Relaxed structures from a DFT study of V at the Σ5 (310)[001] symmetric tilt grain boundary in fcc Cu

They can include metastable forms and reference structures, such as a clean host or a free molecule. Learned potentials proposed many of the starting structures, and made any amorphous part.

A slab (Cu159V, net moment 3.3 μB), relaxed in r2SCAN with the first 24 atoms held:
160
Lattice="7.1513 5.6536 0 -7.1513 5.6536 0 0 0 35.08" pbc="T T F"
Cu -0.896 1.426 16.55
Cu -4.472 7.081 16.55
Cu -0.896 7.08 16.55
Cu 2.679 7.08 16.55
Cu -2.684 3.153 16.962
Cu 0.891 3.153 16.962
Cu -2.684 8.807 16.962
Cu 0.891 8.807 16.962
Cu 0.891 0.918 18.105
Cu -4.472 4.739 18.09
Cu -0.896 4.739 18.09
Cu 2.679 4.74 18.09
Cu -2.684 6.572 18.105
Cu 0.891 6.572 18.105
Cu 4.467 6.572 18.105
Cu -0.896 10.393 18.09
Cu -2.684 3.146 19.253
Cu 0.891 3.147 19.253
Cu -2.684 8.8 19.253
Cu 0.891 8.8 19.253
Cu -0.896 1.416 19.671
Cu -4.472 7.071 19.671
Cu -0.896 7.07 19.671
Cu 2.679 7.07 19.671
Cu -4.516 4.795 6.465
Cu -0.842 4.795 6.466
Cu 2.65 4.879 6.495
Cu -0.855 10.534 6.495
V -2.679 6.626 6.765
Cu 0.935 0.872 6.985
Cu 0.86 6.525 6.987
Cu 4.473 6.509 6.999
Cu -0.883 2.533 7.48
Cu 2.613 2.61 7.503
Cu 2.677 8.187 7.48
Cu -0.819 8.264 7.502
Cu -2.679 4.223 7.966
Cu 4.473 4.202 7.975
Cu 0.875 4.25 8.056
Cu 0.919 9.904 8.056
Cu -4.442 5.986 8.615
Cu -0.916 5.987 8.615
Cu 2.681 5.973 8.635
Cu 6.264 5.973 8.635
Cu 0.888 2.019 9.204
Cu -2.68 7.684 9.176
Cu 0.905 7.673 9.205
Cu 4.473 7.671 9.191
Cu -4.455 3.705 9.748
Cu -0.905 3.706 9.748
Cu 2.685 3.715 9.766
Cu -0.894 9.367 9.765
Cu -6.249 5.393 10.32
Cu -2.681 5.394 10.289
Cu 0.89 5.394 10.32
Cu 4.472 5.386 10.307
Cu -0.895 1.432 10.886
Cu -4.465 7.091 10.879
Cu -0.895 7.091 10.88
Cu 2.687 7.085 10.886
Cu -2.68 3.132 11.452
Cu 0.891 3.134 11.456
Cu -2.681 8.784 11.459
Cu 0.899 8.786 11.456
Cu -4.463 4.827 12.014
Cu -0.899 4.828 12.014
Cu 2.685 4.828 12.024
Cu -0.894 10.481 12.024
Cu 0.897 0.863 12.578
Cu -2.681 6.514 12.573
Cu 0.892 6.516 12.578
Cu 4.471 6.515 12.579
Cu -0.895 2.563 13.146
Cu 2.681 2.562 13.144
Cu -0.894 8.217 13.144
Cu 2.683 8.216 13.146
Cu -2.683 4.26 13.72
Cu 0.89 4.262 13.718
Cu 4.468 4.262 13.724
Cu 0.896 9.915 13.717
Cu -4.47 5.954 14.284
Cu -0.897 5.955 14.284
Cu 2.678 5.955 14.286
Cu 6.257 5.954 14.285
Cu 0.892 1.977 14.824
Cu -2.684 7.63 14.822
Cu 0.892 7.631 14.824
Cu 4.468 7.63 14.825
Cu -4.472 3.718 15.404
Cu -0.897 3.718 15.404
Cu 2.679 3.718 15.404
Cu -0.895 9.371 15.404
Cu -6.259 5.379 16.006
Cu -2.684 5.379 16.006
Cu 0.891 5.379 16.006
Cu 4.468 5.379 16.006
Cu -6.26 5.373 20.199
Cu -2.685 5.373 20.199
Cu 0.891 5.373 20.2
Cu 4.467 5.373 20.2
Cu -4.472 3.713 20.801
Cu -0.897 3.713 20.802
Cu 2.679 3.713 20.801
Cu -0.896 9.366 20.802
Cu 0.893 1.97 21.392
Cu -2.683 7.623 21.393
Cu 0.892 7.623 21.393
Cu 4.468 7.623 21.392
Cu -4.47 5.945 21.931
Cu -0.894 5.944 21.932
Cu 2.682 5.945 21.932
Cu 6.257 5.945 21.931
Cu -2.682 4.255 22.488
Cu 0.894 4.255 22.488
Cu 4.47 4.256 22.488
Cu 0.894 9.909 22.488
Cu -0.894 2.56 23.066
Cu 2.682 2.56 23.066
Cu -0.893 8.213 23.066
Cu 2.682 8.213 23.066
Cu 0.894 0.859 23.636
Cu -2.682 6.513 23.636
Cu 0.894 6.513 23.637
Cu 4.469 6.513 23.636
Cu -4.47 4.822 24.195
Cu -0.895 4.822 24.195
Cu 2.681 4.822 24.195
Cu -0.894 10.476 24.195
Cu -2.682 3.127 24.762
Cu 0.894 3.127 24.762
Cu -2.682 8.78 24.762
Cu 0.894 8.78 24.762
Cu -0.894 1.441 25.332
Cu -4.469 7.095 25.332
Cu -0.894 7.094 25.332
Cu 2.682 7.094 25.332
Cu -6.257 5.412 25.892
Cu -2.682 5.412 25.892
Cu 0.894 5.412 25.892
Cu 4.47 5.412 25.891
Cu -4.468 3.712 26.442
Cu -0.892 3.712 26.442
Cu 2.683 3.712 26.442
Cu -0.892 9.366 26.442
Cu 0.897 1.958 27.066
Cu -2.679 7.611 27.066
Cu 0.897 7.611 27.066
Cu 4.472 7.611 27.066
Cu -4.468 5.944 27.605
Cu -0.892 5.944 27.606
Cu 2.684 5.944 27.606
Cu 6.259 5.944 27.606
Cu -2.679 4.256 28.079
Cu 0.897 4.256 28.078
Cu 4.472 4.256 28.078
Cu 0.897 9.91 28.079
Cu -0.892 2.603 28.58
Cu 2.684 2.603 28.58
Cu -0.892 8.257 28.58
Cu 2.684 8.257 28.58

A slab (Cu159V, net moment 3.1 μB), relaxed in r2SCAN with the first 24 atoms held:
160
Lattice="7.1513 5.6536 0 -7.1513 5.6536 0 0 0 35.08" pbc="T T F"
Cu -0.896 1.426 16.55
Cu -4.472 7.081 16.55
Cu -0.896 7.08 16.55
Cu 2.679 7.08 16.55
Cu -2.684 3.153 16.962
Cu 0.891 3.153 16.962
Cu -2.684 8.807 16.962
Cu 0.891 8.807 16.962
Cu 0.891 0.918 18.105
Cu -4.472 4.739 18.09
Cu -0.896 4.739 18.09
Cu 2.679 4.74 18.09
Cu -2.684 6.572 18.105
Cu 0.891 6.572 18.105
Cu 4.467 6.572 18.105
Cu -0.896 10.393 18.09
Cu -2.684 3.146 19.253
Cu 0.891 3.147 19.253
Cu -2.684 8.8 19.253
Cu 0.891 8.8 19.253
Cu -0.896 1.416 19.671
Cu -4.472 7.071 19.671
Cu -0.896 7.07 19.671
Cu 2.679 7.07 19.671
Cu -4.465 4.873 6.497
Cu -0.889 4.874 6.497
Cu 2.686 4.874 6.497
Cu -0.89 10.527 6.497
Cu 0.898 0.873 7.001
Cu -2.677 6.527 7.001
Cu 0.899 6.527 7.001
Cu 4.474 6.527 7.001
Cu -0.89 2.56 7.477
Cu 2.686 2.56 7.477
Cu -0.89 8.214 7.477
Cu 2.686 8.214 7.477
Cu -2.677 4.226 8.012
Cu 0.898 4.227 8.012
Cu 4.474 4.226 8.012
Cu 0.898 9.88 8.012
Cu -4.466 5.981 8.636
Cu -0.89 5.981 8.635
Cu 2.685 5.981 8.636
Cu 6.261 5.981 8.636
Cu 0.897 2.027 9.193
Cu -2.679 7.681 9.193
Cu 0.897 7.681 9.193
Cu 4.473 7.681 9.193
Cu -4.467 3.709 9.75
Cu -0.892 3.71 9.75
Cu 2.684 3.71 9.75
Cu -0.891 9.363 9.75
Cu -6.255 5.392 10.312
Cu -2.679 5.392 10.312
Cu 0.896 5.393 10.312
Cu 4.472 5.392 10.312
Cu -0.892 1.436 10.884
Cu -4.467 7.09 10.884
Cu -0.891 7.089 10.883
Cu 2.684 7.09 10.884
Cu -2.68 3.132 11.454
Cu 0.896 3.132 11.454
Cu -2.68 8.786 11.454
Cu 0.896 8.786 11.454
Cu -4.468 4.827 12.017
Cu -0.892 4.827 12.017
Cu 2.683 4.827 12.017
Cu -0.892 10.481 12.017
Cu 0.895 0.862 12.578
Cu -2.681 6.516 12.578
Cu 0.895 6.516 12.578
Cu 4.471 6.516 12.578
Cu -0.893 2.562 13.145
Cu 2.683 2.562 13.145
Cu -0.893 8.216 13.144
Cu 2.682 8.216 13.145
Cu -2.683 4.261 13.718
Cu 0.893 4.261 13.718
Cu 4.469 4.261 13.718
Cu 0.893 9.915 13.718
Cu -4.471 5.954 14.285
Cu -0.896 5.954 14.285
Cu 2.68 5.954 14.284
Cu 6.256 5.954 14.284
Cu 0.892 1.977 14.824
Cu -2.683 7.631 14.824
Cu 0.892 7.631 14.824
Cu 4.468 7.631 14.824
Cu -4.472 3.718 15.404
Cu -0.896 3.718 15.404
Cu 2.68 3.718 15.403
Cu -0.896 9.371 15.402
Cu -6.259 5.379 16.006
Cu -2.684 5.379 16.006
Cu 0.892 5.379 16.006
Cu 4.468 5.379 16.006
Cu -6.257 5.374 20.199
Cu -2.682 5.372 20.201
Cu 0.888 5.372 20.201
Cu 4.463 5.374 20.199
Cu -4.469 3.713 20.802
Cu -0.897 3.708 20.805
Cu 2.676 3.714 20.802
Cu -0.897 9.37 20.796
Cu 0.894 1.97 21.393
Cu -2.683 7.624 21.392
Cu 0.891 7.625 21.393
Cu 4.467 7.623 21.393
Cu -4.463 5.945 21.932
Cu -0.895 5.941 21.933
Cu 2.674 5.945 21.932
Cu 6.257 5.949 21.927
Cu -2.678 4.252 22.494
Cu 0.888 4.252 22.495
Cu 4.467 4.259 22.481
Cu 0.895 9.913 22.481
Cu -0.894 2.554 23.074
Cu 2.683 2.561 23.065
Cu -0.894 8.214 23.06
Cu 2.68 8.214 23.066
Cu 0.902 0.859 23.635
Cu -2.673 6.513 23.64
Cu 0.883 6.512 23.64
Cu 4.461 6.512 23.635
Cu -4.458 4.822 24.193
Cu -0.895 4.815 24.209
Cu 2.669 4.822 24.193
Cu -0.895 10.483 24.179
Cu -2.678 8.792 24.746
Cu 0.889 8.791 24.746
Cu -2.684 3.112 24.772
Cu 0.894 3.112 24.772
Cu -0.893 1.421 25.338
Cu -4.449 7.093 25.329
Cu 2.66 7.093 25.33
Cu -0.894 7.096 25.353
Cu -6.239 5.417 25.883
Cu -2.651 5.407 25.914
Cu 0.863 5.406 25.913
Cu 4.451 5.417 25.882
Cu -4.468 3.708 26.427
Cu -0.893 3.678 26.445
Cu 2.682 3.708 26.428
Cu -0.893 9.407 26.421
Cu -2.653 7.678 27.049
Cu 0.868 7.679 27.049
Cu 0.918 1.917 27.088
Cu 4.449 7.571 27.087
Cu 6.258 5.946 27.621
Cu -4.388 5.955 27.604
Cu 2.602 5.955 27.603
V -0.893 5.921 27.85
Cu -2.754 4.163 28.097
Cu 0.969 4.163 28.097
Cu 4.42 4.327 28.079
Cu 0.946 9.98 28.079
Cu -0.892 2.633 28.586
Cu 2.751 2.567 28.596
Cu 2.616 8.221 28.596
Cu -0.893 8.447 28.603

A slab (Cu160V, net moment 3.4 μB), relaxed in r2SCAN with the first 24 atoms held:
161
Lattice="7.1513 5.6536 0 -7.1513 5.6536 0 0 0 35.08" pbc="T T F"
Cu -0.896 1.426 16.55
Cu -4.472 7.081 16.55
Cu -0.896 7.08 16.55
Cu 2.679 7.08 16.55
Cu -2.684 3.153 16.962
Cu 0.891 3.153 16.962
Cu -2.684 8.807 16.962
Cu 0.891 8.807 16.962
Cu 0.891 0.918 18.105
Cu -4.472 4.739 18.09
Cu -0.896 4.739 18.09
Cu 2.679 4.74 18.09
Cu -2.684 6.572 18.105
Cu 0.891 6.572 18.105
Cu 4.467 6.572 18.105
Cu -0.896 10.393 18.09
Cu -2.684 3.146 19.253
Cu 0.891 3.147 19.253
Cu -2.684 8.8 19.253
Cu 0.891 8.8 19.253
Cu -0.896 1.416 19.671
Cu -4.472 7.071 19.671
Cu -0.896 7.07 19.671
Cu 2.679 7.07 19.671
Cu -4.465 4.874 6.498
Cu -0.889 4.874 6.497
Cu 2.686 4.874 6.496
Cu -0.889 10.527 6.497
Cu 0.899 0.873 7.001
Cu -2.677 6.527 7.001
Cu 0.899 6.527 7.001
Cu 4.474 6.526 7.001
Cu -0.889 2.56 7.477
Cu 2.686 2.56 7.477
Cu -0.889 8.213 7.477
Cu 2.686 8.213 7.477
Cu -2.677 4.226 8.012
Cu 0.898 4.226 8.012
Cu 4.474 4.226 8.012
Cu 0.899 9.88 8.013
Cu -4.466 5.981 8.636
Cu -0.89 5.981 8.636
Cu 2.686 5.981 8.636
Cu 6.261 5.981 8.636
Cu 0.897 2.027 9.193
Cu -2.678 7.681 9.194
Cu 0.897 7.681 9.194
Cu 4.473 7.681 9.193
Cu 2.684 3.709 9.75
Cu -4.467 3.709 9.75
Cu -0.891 3.709 9.75
Cu -0.891 9.363 9.75
Cu -6.255 5.392 10.313
Cu -2.679 5.392 10.312
Cu 0.896 5.392 10.312
Cu 4.472 5.392 10.312
Cu -0.891 1.436 10.884
Cu -4.467 7.09 10.885
Cu -0.891 7.089 10.884
Cu 2.684 7.089 10.884
Cu -2.68 3.132 11.454
Cu 0.896 3.132 11.454
Cu -2.68 8.786 11.454
Cu 0.896 8.786 11.454
Cu -4.467 4.827 12.017
Cu -0.892 4.827 12.017
Cu 2.684 4.827 12.017
Cu -0.892 10.48 12.017
Cu 0.895 0.862 12.579
Cu -2.68 6.516 12.578
Cu 0.895 6.516 12.577
Cu 4.471 6.516 12.578
Cu -0.893 2.563 13.146
Cu 2.682 2.562 13.146
Cu -0.893 8.216 13.145
Cu 2.683 8.216 13.145
Cu -2.682 4.261 13.719
Cu 0.894 4.261 13.718
Cu 4.469 4.261 13.719
Cu 0.893 9.915 13.718
Cu -4.471 5.954 14.284
Cu -0.895 5.954 14.284
Cu 2.68 5.954 14.284
Cu 6.256 5.954 14.284
Cu 0.892 1.977 14.825
Cu -2.683 7.631 14.824
Cu 0.892 7.631 14.824
Cu 4.468 7.631 14.824
Cu -4.472 3.717 15.404
Cu -0.896 3.718 15.404
Cu 2.679 3.718 15.405
Cu -0.896 9.371 15.403
Cu -6.259 5.379 16.005
Cu -2.684 5.379 16.007
Cu 0.892 5.379 16.006
Cu 4.468 5.379 16.006
Cu -6.26 5.373 20.202
Cu -2.685 5.372 20.199
Cu 0.891 5.373 20.201
Cu 4.467 5.373 20.199
Cu -4.473 3.712 20.803
Cu -0.897 3.711 20.803
Cu 2.68 3.712 20.801
Cu -0.896 9.366 20.803
Cu 0.892 1.969 21.389
Cu -2.682 7.623 21.393
Cu 0.892 7.624 21.395
Cu 4.466 7.623 21.393
Cu -4.47 5.945 21.932
Cu -0.894 5.946 21.929
Cu 2.68 5.945 21.929
Cu 6.255 5.945 21.932
Cu -2.683 4.255 22.487
Cu 0.893 4.253 22.487
Cu 4.47 4.255 22.488
Cu 0.893 9.91 22.492
Cu -0.895 2.559 23.066
Cu 2.682 2.56 23.065
Cu -0.891 8.213 23.068
Cu 2.678 8.214 23.069
Cu 0.893 0.86 23.631
Cu -2.68 6.512 23.635
Cu 0.894 6.509 23.642
Cu 4.466 6.511 23.637
Cu -4.47 4.823 24.197
Cu -0.891 4.822 24.189
Cu 2.678 4.821 24.19
Cu -0.896 10.476 24.196
Cu -2.684 3.125 24.758
Cu 0.894 3.125 24.762
Cu -2.681 8.778 24.758
Cu 0.893 8.779 24.77
Cu -0.899 1.439 25.332
Cu -4.464 7.093 25.332
Cu -0.887 7.087 25.334
Cu 2.675 7.086 25.334
Cu -6.258 5.406 25.888
Cu -2.679 5.408 25.89
Cu 0.893 5.394 25.911
Cu 4.465 5.407 25.89
Cu -4.47 3.71 26.44
Cu -0.903 3.719 26.441
Cu 2.692 3.719 26.441
Cu -0.893 9.364 26.441
Cu 0.895 1.992 27.028
Cu -2.66 7.614 27.056
Cu 0.895 7.608 27.068
Cu 4.451 7.613 27.056
Cu -4.447 5.947 27.616
Cu -0.887 5.939 27.619
Cu 2.677 5.939 27.619
Cu 6.237 5.946 27.617
Cu 0.895 4.226 28.121
Cu -2.687 4.265 28.085
Cu 4.477 4.264 28.086
Cu 0.895 9.912 28.113
Cu -0.935 2.592 28.594
Cu 2.724 2.591 28.594
Cu -0.888 8.266 28.59
Cu 2.678 8.267 28.589
V 0.894 0.894 29.363

A slab (Cu159V, net moment 3.3 μB), relaxed in r2SCAN with the first 24 atoms held:
160
Lattice="7.1513 5.6536 0 -7.1513 5.6536 0 0 0 35.08" pbc="T T F"
Cu -0.896 1.426 16.55
Cu -4.472 7.081 16.55
Cu -0.896 7.08 16.55
Cu 2.679 7.08 16.55
Cu -2.684 3.153 16.962
Cu 0.891 3.153 16.962
Cu -2.684 8.807 16.962
Cu 0.891 8.807 16.962
Cu 0.891 0.918 18.105
Cu -4.472 4.739 18.09
Cu -0.896 4.739 18.09
Cu 2.679 4.74 18.09
Cu -2.684 6.572 18.105
Cu 0.891 6.572 18.105
Cu 4.467 6.572 18.105
Cu -0.896 10.393 18.09
Cu -2.684 3.146 19.253
Cu 0.891 3.147 19.253
Cu -2.684 8.8 19.253
Cu 0.891 8.8 19.253
Cu -0.896 1.416 19.671
Cu -4.472 7.071 19.671
Cu -0.896 7.07 19.671
Cu 2.679 7.07 19.671
Cu -4.465 4.873 6.497
Cu -0.89 4.873 6.497
Cu 2.686 4.873 6.498
Cu -0.89 10.527 6.498
Cu 0.899 0.873 7.001
Cu -2.677 6.527 7.001
Cu 0.899 6.527 7.001
Cu 4.474 6.527 7.001
Cu -0.889 2.56 7.477
Cu 2.686 2.56 7.477
Cu -0.889 8.214 7.477
Cu 2.686 8.214 7.477
Cu -2.677 4.226 8.012
Cu 0.898 4.226 8.012
Cu 4.474 4.226 8.012
Cu 0.898 9.88 8.012
Cu -4.466 5.981 8.636
Cu -0.89 5.981 8.636
Cu 2.685 5.981 8.636
Cu 6.261 5.981 8.636
Cu 0.897 2.027 9.194
Cu -2.679 7.681 9.193
Cu 0.897 7.681 9.193
Cu 4.473 7.681 9.194
Cu -4.467 3.709 9.75
Cu -0.891 3.709 9.75
Cu 2.684 3.709 9.75
Cu -0.891 9.363 9.75
Cu -6.255 5.392 10.312
Cu -2.679 5.392 10.312
Cu 0.896 5.392 10.312
Cu 4.472 5.392 10.312
Cu -0.892 1.436 10.884
Cu -4.467 7.09 10.884
Cu -0.891 7.089 10.884
Cu 2.684 7.09 10.884
Cu -2.68 3.132 11.454
Cu 0.896 3.132 11.454
Cu -2.68 8.786 11.454
Cu 0.895 8.786 11.454
Cu -4.468 4.827 12.017
Cu -0.892 4.827 12.018
Cu 2.684 4.827 12.017
Cu -0.892 10.481 12.017
Cu 0.895 0.862 12.578
Cu -2.681 6.516 12.579
Cu 0.895 6.516 12.579
Cu 4.471 6.516 12.578
Cu -0.893 2.562 13.145
Cu 2.683 2.562 13.145
Cu -0.893 8.216 13.145
Cu 2.682 8.216 13.145
Cu -2.683 4.261 13.719
Cu 0.893 4.261 13.719
Cu 4.469 4.261 13.718
Cu 0.893 9.915 13.718
Cu -4.471 5.954 14.285
Cu -0.895 5.954 14.285
Cu 2.68 5.954 14.285
Cu 6.256 5.954 14.284
Cu 0.892 1.977 14.824
Cu -2.683 7.631 14.825
Cu 0.892 7.631 14.824
Cu 4.468 7.631 14.824
Cu -4.472 3.717 15.404
Cu -0.896 3.718 15.403
Cu 2.679 3.718 15.404
Cu -0.896 9.372 15.404
Cu -6.259 5.379 16.006
Cu -2.684 5.379 16.006
Cu 0.892 5.379 16.006
Cu 4.468 5.379 16.006
Cu -6.259 5.372 20.2
Cu -2.684 5.373 20.2
Cu 0.89 5.373 20.2
Cu 4.465 5.373 20.2
Cu -4.472 3.712 20.802
Cu -0.897 3.712 20.803
Cu 2.679 3.712 20.802
Cu -0.896 9.367 20.8
Cu 0.892 1.969 21.393
Cu -2.684 7.624 21.392
Cu 0.892 7.624 21.392
Cu 4.468 7.623 21.393
Cu -4.468 5.944 21.932
Cu -0.895 5.943 21.932
Cu 2.68 5.945 21.931
Cu 6.257 5.944 21.929
Cu -2.681 4.254 22.489
Cu 0.893 4.255 22.489
Cu 4.469 4.255 22.489
Cu 0.893 9.909 22.489
Cu -0.893 2.558 23.069
Cu 2.682 2.559 23.067
Cu -0.894 8.215 23.065
Cu 2.681 8.213 23.066
Cu 0.892 0.856 23.635
Cu -2.679 6.514 23.636
Cu 0.89 6.515 23.635
Cu 4.471 6.511 23.634
Cu -4.469 4.82 24.192
Cu -0.894 4.819 24.199
Cu 2.679 4.822 24.191
Cu -0.895 10.474 24.198
Cu -2.679 3.119 24.764
Cu 0.892 3.119 24.764
Cu -2.681 8.785 24.765
Cu 0.892 8.785 24.765
Cu -0.892 1.428 25.341
Cu -4.468 7.092 25.328
Cu -0.894 7.102 25.333
Cu 2.679 7.095 25.327
Cu -6.252 5.413 25.891
Cu -2.68 5.403 25.885
Cu 0.893 5.404 25.884
Cu 4.462 5.416 25.887
Cu -4.459 3.709 26.438
Cu -0.892 3.689 26.441
Cu 2.674 3.71 26.436
Cu -0.895 9.365 26.474
Cu 0.908 1.946 27.082
Cu -2.659 7.622 27.056
Cu 0.871 7.626 27.059
Cu 4.464 7.598 27.081
Cu -0.891 5.928 27.577
Cu 6.261 5.925 27.633
Cu -4.433 5.957 27.604
Cu 2.644 5.964 27.599
Cu -2.674 4.247 28.083
Cu 0.893 4.246 28.083
Cu 4.43 4.302 28.072
Cu 0.93 9.944 28.075
Cu -0.891 2.591 28.581
Cu 2.727 2.609 28.584
Cu 2.649 8.262 28.585
V -0.909 8.266 28.846
